According to r2SCAN+rVV10, orthorhombic Ti3Sn2O10 (Cmm2) has a magnetization M of 0.00 μB per atom.

According to r2SCAN+rVV10, SrHF3 (Pnma) has a magnetization M of 0.00 μB per atom.

According to r2SCAN meta-GGA, monoclinic Ag2PbS3 (P2_1/c) has a magnetization M of 0.00 μB per atom.

According to r2SCAN+rVV10, orthorhombic KSb3O4Cl2 (Amm2) has a magnetization M of 0.00 μB per atom.